DFT results

Formula; Symmetry; Case; Functional; Remark; Result; expt.
hexagonal ZrPdSi(10-10) surface; P-62m; thickness t = 22.8 Å; r2SCAN; -; surface energy 2.34 J/m²; -
orthorhombic SrNi2ZnF8(100) surface; Cmmm; thickness t = 10.2 Å; r²SCAN+rVV10; -; electron affinity 5.42 eV; -
orthorhombic Pd8Ga2Ge(001) surface; Immm; thickness t = 11.4 Å; r2SCAN; -; surface energy 1.55 J/m²; -
SrHgPb; P63mc; (11-20) surface, 5.0 Å film; HSE06; -; electron affinity 2.99 eV; -
orthorhombic TaVIrCo2; Cmmm; -; PBEsol; -; volume 12.8 Å³ per atom; -
orthorhombic AsOF; Pna21; neutral F vacancy, calculated in a cell of 24 atoms; HLE17; -; "net spin moment of the cell 1.039 μB; largest spin moment on one atom 0.467 μB"; -
rhombohedral KBr3 (potassium tribromide); R-3m; neutral Br vacancy (4-fold site), Br-rich environment, 32 atoms per supercell; LDA; doubtful: it includes the strain energy of another functional's geometry; defect formation energy 2.18 eV; -
HfGa2-type TiAl2; -; Pd replacing Al (next to 8 Al and 4 Ti), with 6.25% palladium; optB88-vdW; -; density of states within about 0.4 eV of the Fermi level 0.494 states/eV per atom; -
Y2Sc2BBr5; C2/m; Cl substituting for Br (next to 3 Sc and 1 Y), 1 in 15; HSE06; -; substitution energy -0.42 eV; -
shandite-type Rh3Pb2S2; -; Cd replacing Pb (6-fold site), on 1 of 8 sublattice sites; SCAN; -; density of states within about 0.4 eV of the Fermi level 0.379 states/eV per atom; -
monoclinic HfZr2O; C2; -; PBEsol; -; "density of states within about 0.4 eV of the Fermi level 0.648 states/eV per atom; energy of mixing from Zr3O and Hf3O in the P6322 structure 1.070 meV/atom"; -
orthorhombic WO3 (tungsten trioxide); Pbcm; -; HSE06; -; "calculated widest gap near the Fermi level 2.684 eV; calculated gap between filled and empty levels 2.684 eV"; WO3 (γ, monoclinic I): band gap = 2.6 eV (298 K)
monoclinic Mo2As3; C2/m; -; MS-PBEl; -; density of states within about 0.4 eV of the Fermi level 0.417 states/eV per atom; -
monoclinic In5P4Sb(010) surface; Cm; thickness t = 4.2 Å; r2SCAN; -; surface energy 0.51 J/m²; -
high-pressure clinoenstatite (MgSiO3); C2/c; Ga substituting for Mg (site 1 of 2), 1 in 12; HSE06; -; "calculated widest gap near the Fermi level 4.295 eV; calculated gap between filled and empty levels 1.383 eV; net spin moment of the cell 1 μB; largest spin moment on one atom 0.272 μB"; undoped MgSiO3 (enstatite, Pbca): band gap = 8.8 eV (300 K, normal-incidence specular reflectance)
tetragonal LaY5Al4(110) surface; P4/mmm; thickness t = 10.0 Å; r2SCAN; -; "mean distance to the nearest neighbour 3.105 Å; distance between the film's outermost nuclei 8.034 Å; shortest distance between two atoms 2.998 Å"; -